First-principles data

Within r2SCAN meta-GGA, Sr2RhCoSi2 (P-4m2) is found to have a cell parameter a of 3.983 angstrom and a c-axis lattice parameter of 9.076 angstrom.
As measured, PtSn (P63/mmc) has a = 4.111, c = 5.439 Å (NiAs type (B8), X-ray diffraction). NiAs-type PtSn (P63/mmc) was studied in DFT (PBEsol), where its cell parameter a equals 4.122 angstrom and its c-axis lattice parameter equals 5.442 angstrom.
I substituting for Te in BaAg3Te3 (R-3) (1 in 12) was studied in r2SCAN meta-GGA, where its cell parameter a equals 8.037 angstrom, its c-axis lattice parameter equals 24.30 angstrom and its volume change per atom equals 1.683 %.
Within r2SCAN meta-GGA, hexagonal Ca2TiIr3 (P63/mmc) is found to have a cell parameter a of 5.606 angstrom and a c-axis lattice parameter of 7.969 angstrom.
Within r2SCAN meta-GGA, a Bi atom occupying an Al lattice site (next to 5 Al and 6 Cu) in η2-AlCu (1/15 substitution) is found to have a cell parameter a of 12.14 angstrom, a b-axis lattice constant of 4.107 angstrom, a c-axis lattice parameter of 6.974 angstrom, a ⟨d⟩ from the doped site to its 11 NNs of 2.885 angstrom and a volume change per atom of 3.595 %.
tetragonal MgPt4Pd4 (I4/mmm) was studied in r2SCAN meta-GGA, where its cell parameter a equals 8.399 angstrom, its c-axis lattice parameter equals 3.856 angstrom, its ρ equals 15.02 g/cm3, its average distance from each atom to its closest neighbor equals 2.755 angstrom and its min. internuclear distance equals 2.753 angstrom.
Within r2SCAN meta-GGA, monoclinic Mn2Co2Ni5 (C2/m) is found to have a cell parameter a of 10.79 angstrom, a b-axis lattice constant of 3.508 angstrom, a c-axis lattice parameter of 5.675 angstrom, a ρ of 8.484 g/cm3, an average distance from each atom to its closest neighbor of 2.455 angstrom and a lattice angle β of the conventional cell of 108.2 °.
A Ni atom occupying a Si lattice site in cubic Co2FeSi (Fm-3m) (1/8 substitution) was studied in r2SCAN meta-GGA, where its cell parameter a equals 5.585 angstrom, its ⟨d⟩ from the doped site to its 8 NNs equals 2.462 angstrom and its volume change per atom equals -0.752 %.
Within HSE06 hybrid DFT, an Ir atom occupying a Ge lattice site in hexagonal Bi2Ge3O9 (P63/m) (1/6 substitution) is found to have a cell parameter a of 7.016 angstrom, a c-axis lattice parameter of 10.11 angstrom, a ⟨d⟩ from the doped site to its 4 NNs of 1.928 angstrom and a volume change per atom of -2.639 %.
An I atom occupying a Te lattice site (site 1 of 3) in trigonal Zr5Te6 (P-3m1) (1/18 substitution) was studied in r2SCAN meta-GGA, where its cell parameter a equals 11.80 angstrom, its c-axis lattice parameter equals 7.182 angstrom, its ⟨d⟩ from the doped site to its 5 NNs equals 3.015 angstrom and its volume change per atom equals 0.134 %.
cubic LiZrPtGa (F-43m) was studied in r2SCAN meta-GGA, where its cell parameter a equals 6.310 angstrom.
Within r2SCAN meta-GGA, a Li atom occupying a Mg lattice site in cubic MgLaNi4 (F-43m) (1/4 substitution) is found to have a cell parameter a of 7.052 angstrom, a ⟨d⟩ from the doped site to its 16 NNs of 2.963 angstrom and a volume change per atom of -0.968 %.
monoclinic PtSSe (Cm) was studied in r2SCAN+D3(BJ), where its cell parameter a equals 21.71 angstrom, its b-axis lattice constant equals 3.637 angstrom, its c-axis lattice parameter equals 6.300 angstrom and its lattice angle β of the conventional cell equals 106.9 °.
monoclinic SrCuMnSe3 (P21/m) was studied in DFT (PBEsol), where its cell parameter a equals 7.781 angstrom, its b-axis lattice constant equals 3.912 angstrom, its c-axis lattice parameter equals 8.731 angstrom, its ρ equals 5.791 g/cm3, its average distance from each atom to its closest neighbor equals 2.559 angstrom and its lattice angle β of the conventional cell equals 107.1 °.
Within r2SCAN meta-GGA, NaMgIrH6 (F-43m) is found to have a cell parameter a of 6.808 angstrom.
Within DFT (PBEsol), a Cd atom occupying an In lattice site (site 2 of 4) in monoclinic AuInSn (Cm) (1/12 substitution) is found to have a cell parameter a of 8.039 angstrom, a b-axis lattice constant of 4.637 angstrom, a c-axis lattice parameter of 15.67 angstrom, a ⟨d⟩ from the doped site to its 4 NNs of 2.884 angstrom and a volume change per atom of -0.245 %.